Calculated properties

| formula | case | theory | ECN of Zr | average bond length of Zr [Å] | ECN of O | average bond length of O [Å] |
|---|---|---|---|---|---|---|
| P21/c-ZrO2 | clamped to the polar phase's (111) plane at +3% biaxial strain, in its own lowest orientation | r2SCAN+rVV10 | 6.7 | 2.146 | 3.4 | 2.143 |